Calculated properties

When HfWO₅ in I4mm, tetragonal (at p = 4 GPa) is calculated with HSE06@PBE, the calculated E_g^dir is 3.369 eV. When Na₂TaNbO₆ in R3, rhombohedral (under biaxial strain of +2% in the (0001) plane, other dimensions fixed) is calculated with HSE06@PBE, the calculated E_g^dir is 4.381 eV. When MgZnGa4O8 in F-43m (on the lattice of MgZnAl4O8) is calculated with DFT-PBE, the calculated E_g^dir is 3.710 eV. In the lab, unstrained Zn0.5Mg0.5Ga2O4 (alloy, spinel, Fd-3m) shows an optical gap of 4.75 eV (single crystal, pseudo-direct, optical absorption). We ran DFT (LDA) on PbMgSe₂ in P3m1, trigonal and found that its calculated E_g^dir is 1.460 eV.